Computed values

In the lab, SiC (6H, P63mc) shows a hole mass of 1 m_e (single overall value). Within vdW-DF-C09, 21R-SiC is found to have a hole mass (harmonic mean over directions) of 0.625 m_e.
Within PBEsol, ScYO3 (space group R3c) (-2.25% uniaxial strain along [0001]) is found to have a hole mass (harmonic mean over directions) of 1.303 m_e, an energy relative to the unstrained cell of 3.101 meV/atom and a uniaxial stress, positive in tension of -3.322 GPa.
Within PBEsol, TaSbO5 (space group Amm2, #38) is found to have a hole mass (harmonic mean over directions) of 1.992 m_e.
Within rev-vdW-DF2, WMoO6 (space group Pm) (remark: doubtful) is found to have a hole mass (harmonic mean over directions) of 1.763 m_e.
Cd2B2O5 (space group P-1, #2) (+1% (010) biaxial strain) was studied in PBE+D3 (remark: doubtful), where its hole mass (harmonic mean over directions) equals 3.709 m_e.
Within PBE, KNaHI (space group P4mm, #99) (remark: doubtful) is found to have a hole mass (harmonic mean over directions) of 2.232 m_e.
Within LDA, Rb4Cl3Br (space group Pmmm, #47) is found to have a hole mass (harmonic mean over directions) of 0.982 m_e.
Within LDA, PbSnCl4 (space group R-3m, #166) is found to have a hole mass (harmonic mean over directions) of 1.544 m_e.
Within r2SCAN+D3(BJ)-ATM, YNbO4 (space group P-4m2, #115) (remark: doubtful) is found to have a hole mass (harmonic mean over directions) of 1.401 m_e.
A 2D form of Ge2SSe was studied in PBE, where its hole mass (harmonic mean over directions) equals 0.168 m_e.
Within PBE, PbMgS2 (space group R3m, #160) is found to have a hole mass (harmonic mean over directions) of 0.687 m_e.
Pb2ZrSnSe6 (space group Cm, #8) was studied in PBEsol, where its hole mass (harmonic mean over directions) equals 0.800 m_e.